Within hybrid DFT (HSE06), KCuFeF₆ in No. 9 is found to have a volume of 15.8 Å³/atom.

NiVO₄ in No. 15 was studied in DFT (r2SCAN), where its volume equals 11.0 Å³/atom.

Hf₂FeSi₂ in No. 71 was studied in DFT (r2SCAN), where its volume equals 15.7 Å³/atom.

Within PBE+U, NiMnAc₂O₆ in No. 148 is found to have a volume of 12.6 Å³/atom.